Calculated properties

Crystal & Symmetry & Case & Functional & Formation energy [eV atom⁻¹] \\
\hline
Ni11RuP4 & P1 & no spin & DFT (r2SCAN) & -0.41 \\
tetragonal BaTi$_{4}$N$_{4}$ & P$\bar{4}$2m, no. 111 & - & DFT (r2SCAN) & -1.44 \\
trigonal BiAuTe$_{3}$Cl & P$\bar{3}$m1, no. 164 & - & r2SCAN+D4 & -0.34 \\
triclinic Mg$_{13}$Cd$_{7}$Zn$_{14}$GeSe$_{35}$ & P1, no. 1 & - & HSEsol & -0.99 \\
MgSiTe3 & P-1 & - & r2SCAN+rVV10 & -0.37 \\
tetragonal Sc$_{2}$C$_{3}$ & I4/mmm, no. 139 & - & DFT (r2SCAN) & -0.48 \\
Sr29La2O32 & I4/mmm & - & DFT (r2SCAN) & -3.01 \\
orthorhombic TiIr$_{2}$ & Immm, no. 71 & no spin & DFT (r2SCAN) & -0.56 \\
CsRbLiPO4 & Pnma & - & DFT (r2SCAN) & -2.44 \\
trigonal Dy$_{6}$H$_{8}$O$_{3}$Cl$_{4}$ & P3m1, no. 156 & - & r2SCAN+rVV10 & -2.06 \\
hexagonal Gd$_{5}$Si$_{3}$O$_{12}$N & P6$_{3}$/m, no. 176 & - & DFT (r2SCAN) & -3.34 \\
tetragonal KRh$_{2}$As$_{2}$ & I4/mmm, no. 139 & - & DFT (r2SCAN) & -0.71 \\
Li12UMo5O24 & P1 & - & hybrid DFT (HSE06) & -2.26 \\
orthorhombic RbY$_{7}$Te$_{20}$ & C222$_{1}$, no. 20 & - & r2SCAN+rVV10 & -1.15 \\
trigonal Tl$_{2}$Ti$_{4}$O$_{9}$ & P$\bar{3}$c1, no. 165 & - & r2SCAN+rVV10 & -2.84 \\
monoclinic Hf$_{4}$MoC$_{5}$ & C2/m, no. 12 & - & DFT (r2SCAN) & -0.85 \\